{"compound": "A15 Ti₃Pt", "system": "Au on the Ti site (Au_Ti), sublattice concentration 1/24", "method": "SOGGA", "density of states within about 0.4 eV of the Fermi level [states/eV per atom]": 1.087}